Calculations on CoNiAs (space group Pnma) with OFR2 yield a DOS near E_F (about ±0.4 eV) of 0.635 states/eV per atom and a structural energy difference relative to the P-62m form of -58.75 meV/atom.